{"formula": "methylated silica glass (SiCOH) with equal numbers of methyl groups and Si atoms (simulation cell Si₂₂C₂₂O₃₃H₆₆)", "case": "reaction Si-O + HCl → Si-Cl + H-O of one molecule with one Si-O bond, at one 1.64 Å bond picked for a low transition state, with the attacked Si bonded to O at 1.61, O at 1.64, O at 1.64 and C at 1.84 Å, and the leaving O to 2 Si at an angle of 127° to the bond, in the product", "xc": "r2SCAN+rVV10", "remark": "the glass is a bond-switching model", "leaving-group distance d(Si–O_lg) at the attacked Si [Å]": 3.76, "distance of the molecule's chlorine atom from the attacked silicon atom [Å]": 2.08, "distance between the Cl of the molecule and the transferred H [Å]": 2.40, "leaving O–transferred H separation [Å]": 0.97}
{"formula": "TiN(001)–amorphous ZrO₂–TiN(001) junction with O added at an areal density of 5.2 nm⁻²", "case": "model's 32 Zr atoms bonded to seven O in the amorphous ZrO2 in a stack", "xc": "PBEsol on r2SCAN geometries", "remark": "atoms' shifts narrowly missed their lab check; one small model of the interface; the shift's zero is unsure by a few tenths of an eV", "mean Zr 3d initial-state CLS with respect to the average line position 3–5.5 Å from the metal in a-ZrO₂ [eV]": 0.04, "minimum initial-state ΔE_B(Zr 3d) relative to the mean E_B at 3–5.5 Å from the metal in amorphous ZrO₂ [eV]": -0.37, "upper end of the range of initial-state Zr 3d XPS shifts relative to the mean line 3 to 5.5 Å away from the metal in amorphous ZrO₂ [eV]": 0.78}
{"formula": "O₂ adsorbed on the Al/Sc-terminated Al₃Sc(111) surface", "xc": "optB88-vdW//rev-vdW-DF2", "remark": "the same calculation in rev-vdW-DF2 missed its lab check on binding energies; some starts fell apart, so it may be short-lived", "G_ads (harmonic), 10 Pa, 200 °C [eV]": -2.67, "G_ads (harmonic), 10 Pa, 300 °C [eV]": -2.42, "G_ads (harmonic), 10 Pa, 400 °C [eV]": -2.19}
{"formula": "a-SiO₂ slab with 4.1 surface OH per nm²", "case": "reaction O-H* + Ru(EtCp)2 → O-Ru(EtCp)* + EtCpH (Ru(EtCp)2 = bis(ethylcyclopentadienyl)ruthenium) at a full inhibitor layer of butanoic acid (bound by nPrCOOH + OH* → C4H7O2* + H2O; 3.4 per nm²), less one molecule per cell,, at a gas pressure of 10 Pa, in a 1.45 nm² simulation cell", "xc": "transition-state theory on ωB97M-V//r2SCAN+rVV10", "remark": "not checked against measurements; an unconfirmed saddle; one patch of a glass that a learned potential made; the slab has a lower form; with estimated vibrations", "Arrhenius activation energy for reaction from the adsorbed state (250 °C) [eV]": 2.24, "log10(k/s⁻¹) from the adsorbed state at 250 °C": -10.6, "log10 of the rate constant of the reverse reaction in s⁻¹ at 250 °C": 5.2, "log10 of the reaction probability per impingement at T = 250 °C": -21.1}
{"formula": "P-doped silica glass (PSG, atomic P/Si = 1/8, Si₃₂P₄O₇₄ supercell)", "case": "reaction P=O + HF → P(F)-OH of one molecule with one P=O bond, at an individual P=O group chosen for a low-lying transition state, bond distance 1.46 Å, target P bearing 4 O, the group's O linked to 1 P", "xc": "r2SCAN on r2SCAN+rVV10 geometries", "remark": "the same calculation in r2SCAN+rVV10 missed its lab check on reaction energies; the glass is a bond-switching model", "reaction energy relative to the gas-phase molecule and the pristine glass (negative = exothermic) [eV]": -0.03}
{"formula": "CH₂N adsorbed on the Al/Ir-terminated IrAl(110) surface", "xc": "optB88-vdW//rev-vdW-DF2", "remark": "the same calculation in rev-vdW-DF2 missed its lab check", "formation energy referenced to gas-phase CH₄, NH₃ and H₂ [eV]": 1.03}
{"formula": "amorphous InGaZnO4", "case": "O atom (bonded to 3 In; to 4 In without the defect; 2.45 Å from the defect) at an O vacancy holding one H (charge -1; as H on metal; the missing O was bonded to 3 In and 1 Zn; nearest metals In at 2.1 Å, Zn at 2.3 Å, In at 2.5 Å, In at 2.8 Å and Ga at 3.0 Å)", "xc": "LAK on r2SCAN geometries", "remark": "such values missed their lab check; a learned potential made the glass; it may ionize in a larger cell; metals trap two of the electrons, and in HSE06 such forms are almost never as stable as charge +1; includes a lasting rearrangement of the glass", "¹⁷O quadrupole coupling C_Q (eQV_zz/h) [MHz]": 5.69}
{"formula": "a free-standing (111) film of 5 cation layers cut from polar orthorhombic (Pca21) ZrO2", "case": "polar axis c, with 1 × (O²⁻ added on the positive face and O²⁻ taken off on the negative face) per 46 Å² cell", "xc": "LDA on r2SCAN+rVV10 geometries", "remark": "not checked against measurements", "parent-crystal ΔE vs. bulk monoclinic (P21/c) [meV per cation]": 40.1, "vacuum level on the side the polarization points toward minus that on the opposite side [eV]": 0.17}